DFT results

PBEsol run on Cs5K3S2Se2 (Cm) finished: average ε∞ = 3.550, static refractive index n(0) averaged over directions = 1.884
PET-MAD-S 1.6 (machine-learned potential) run on B4N2PAs (R3m), -1.5% [0001] uniaxial strain finished: strain energy Es = 3.764 meV atom⁻¹, axial stress under uniaxial loading (tensile positive) = -8.852 GPa
HSE06 run on Nb4Ru (R-3m) finished: volume = 16.7 Å³/atom
PBEsol run on Zr2NbC2 (C2/c) finished: electronic density of states near the Fermi level (within about 0.2 eV) = 0.445 states/eV per atom
PBEsol run on K2Li2SSe (P4mm) finished: stiffness matrix element C33 = 42.79 GPa, stiffness matrix element C44 = 15.05 GPa, Voigt-Reuss-Hill Poisson ratio ν_VRH = 0.240, aggregate compressional wave velocity VP = 4.535 km/s, transverse acoustic velocity vT in polycrystalline form = 2.652 km/s, Debye temperature ΘD from the average sound velocity = 311.0 K
PBEsol run on PdSn2 (Fm-3m), +3% uniaxial strain along [001] (remark: doubtful) finished: strain energy Es = 3.354 meV atom⁻¹
PBEsol run on SrCaIr4Ge4 (Cmmm) finished: lattice constant a = 5.876 Å, b = 10.49 Å, length of lattice vector c = 5.877 Å, mass density = 10.88 g/cc, average nearest-neighbor distance = 2.604 Å
r2SCAN run on Mg4PdIn (I422) finished: mass density = 4.217 g/cc, average nearest-neighbor distance = 2.828 Å, lattice constant a = 6.811 Å, length of lattice vector c = 5.407 Å, ⟨dNN⟩ (In site, 10-fold coordination) = 2.853 Å
r2SCAN run on MgPb4Se2Te3 (R3m) finished: effective mass of electrons = 0.60 mₑ
LDA run on SnGe5Pb2 (Cmm2) (remark: without LO-TO splitting) finished: ω_max(Γ) = 238 cm⁻¹
TPSSh run on rocksalt sodium bromide finished: calculated VBM–CBM gap = 5.24 eV; vs experiment: band gap 7.5 eV (rock-salt, approximate)
r2SCAN run on ZrSiC2 (P3m1), at a pressure of 5 GPa finished: volume = 13.0 Å³/atom
PBEsol run on Mo2WAl (Fm-3m) (remark: without LO-TO splitting) finished: ω_max(Γ) = 325 cm⁻¹
r2SCAN run on CoPdAgIn (Pmmm) finished: lattice constant a = 3.892 Å, b = 3.983 Å, length of lattice vector c = 4.151 Å, mass density = 10.02 g/cc, average nearest-neighbor distance = 2.784 Å, shortest Ag nearest-neighbour distance = 2.784 Å
LDA run on Cu3Au-type NbIr3, +3% [111] uniaxial strain finished: electronic density of states near the Fermi level (within about 0.2 eV) = 0.426 states/eV per atom, avg. Fermi velocity vF = 5.856 10⁵ m/s
WC run on LiZrRhSi (F-43m) finished: orientationally averaged effective hole mass (harmonic average) = 0.956 mₑ
r2SCAN run on Ta2GaC MAX phase (P63/mmc) finished: volume = 14.2 Å³/atom
rVV10 run on CaCuPtSi2 (I-4m2) finished: electronic density of states near the Fermi level (within about 0.2 eV) = 0.460 states/eV per atom
LDA run on thallium arsenic selenide (R3m), at a pressure of 0.5 GPa finished: calculated VBM–CBM gap = 0.00 eV; vs experiment: Tl3AsSe3 (R3m) at ambient pressure: band gap 1.3 eV
PBEsol run on Au5Sn (R32) (remark: without LO-TO splitting) finished: ω_max(Γ) = 142 cm⁻¹
r²SCAN+D3(BJ) run on Sn2TiSe4Te2 (C2/m) finished: lowest q = 0 optical phonon frequency ν_opt (minus sign if imaginary) = -37.85 cm⁻¹
r2SCAN run on Al3AsSb2 (P-4m2), on the lattice of Ga3AsSb2 finished: average nearest-neighbor distance = 2.570 Å, ⟨dNN⟩ (Al site, 4-fold coordination) = 2.591 Å
vdW-DF2 run on LaFe2SiP (I4mm) finished: electronic density of states near the Fermi level (within about 0.2 eV) = 0.620 states/eV per atom
MS0 run on Y2LuAlO (P4/mmm), at a pressure of 5 GPa finished: calculated VBM–CBM gap = 0.00 eV